With a collision-limit estimate on ωB97M-V//PBE0-D3(BJ), we obtain for the gas-phase reaction WO(NMe2)4 → WO(NMe2)3 + NMe2 (remark: not checked against measurements; unsure, as CCSD(T) disagrees) a log10 of the upper limit to the high-pressure-limit rate constant (s⁻¹) at 200 °C of -1.2, a log10 of the upper limit to the high-pressure-limit rate constant (s⁻¹) at 300 °C of 2.5 and a log10 of the upper limit to the high-pressure-limit rate constant (s⁻¹) at 400 °C of 5.1.

Calculations on the gas-phase reaction La(NHtBu)3 → La(NHtBu)2 + NHtBu with a collision-limit estimate on ωB97M-V//PBE0-D3(BJ) (remark: not checked against measurements) yield a log10 of the upper limit to the high-pressure-limit rate constant (s⁻¹) at 200 °C of -20.9, a log10 of the upper limit to the high-pressure-limit rate constant (s⁻¹) at 300 °C of -13.5 and a log10 of the upper limit to the high-pressure-limit rate constant (s⁻¹) at 400 °C of -8.4.

With a collision-limit estimate on ωB97M(2)//PBE0-D3(BJ), we obtain for the gas-phase reaction Ni(CO)3(py) → Ni(CO)3 + pyridine (py: pyridine) (remark: not checked against measurements) a log10 of the upper limit to the high-pressure-limit rate constant (s⁻¹) at 200 °C of 4.2, a log10 of the upper limit to the high-pressure-limit rate constant (s⁻¹) at 300 °C of 6.6 and a log10 of the upper limit to the high-pressure-limit rate constant (s⁻¹) at 400 °C of 8.2.

Calculations on the gas-phase reaction FeCpH(CO)2 → FeCpH(CO) + CO with a collision-limit estimate on PBE0-D3(BJ) (remark: not checked against measurements) yield a log10 of the upper limit to the high-pressure-limit rate constant (s⁻¹) at 200 °C of 0.6, a log10 of the upper limit to the high-pressure-limit rate constant (s⁻¹) at 300 °C of 3.9 and a log10 of the upper limit to the high-pressure-limit rate constant (s⁻¹) at 400 °C of 6.2.

Calculations on the gas-phase reaction Si(CF3)Cl3 → Si(CF3)Cl2 + Cl with a collision-limit estimate on ωB97M(2)//PBE0-D3(BJ) (remark: not checked against measurements) yield a log10 of the upper limit to the high-pressure-limit rate constant (s⁻¹) at 200 °C of -33.5, a log10 of the upper limit to the high-pressure-limit rate constant (s⁻¹) at 300 °C of -24.6 and a log10 of the upper limit to the high-pressure-limit rate constant (s⁻¹) at 400 °C of -18.3.

Calculations on the gas-phase reaction TaF5(NH3) → TaF5 + NH3 with a collision-limit estimate on ωB97M(2)//PBE0-D3(BJ) (remark: not checked against measurements) yield a log10 of the upper limit to the high-pressure-limit rate constant (s⁻¹) at 200 °C of 2.9, a log10 of the upper limit to the high-pressure-limit rate constant (s⁻¹) at 300 °C of 5.4 and a log10 of the upper limit to the high-pressure-limit rate constant (s⁻¹) at 400 °C of 7.1.

With a collision-limit estimate on PBE0-D3(BJ), we obtain for the gas-phase reaction InMe2(SMe) → InMe2 + SMe (remark: not checked against measurements) a log10 of the upper limit to the high-pressure-limit rate constant (s⁻¹) at 200 °C of -14.6, a log10 of the upper limit to the high-pressure-limit rate constant (s⁻¹) at 300 °C of -8.8 and a log10 of the upper limit to the high-pressure-limit rate constant (s⁻¹) at 400 °C of -4.8.

With a collision-limit estimate on r2SCAN-D4//PBE0-D3(BJ), we obtain for the gas-phase reaction GeMe3(OAc) → GeMe3 + OAc (remark: not checked against measurements) a log10 of the upper limit to the high-pressure-limit rate constant (s⁻¹) at 200 °C of -23.7, a log10 of the upper limit to the high-pressure-limit rate constant (s⁻¹) at 300 °C of -16.2 and a log10 of the upper limit to the high-pressure-limit rate constant (s⁻¹) at 400 °C of -10.9.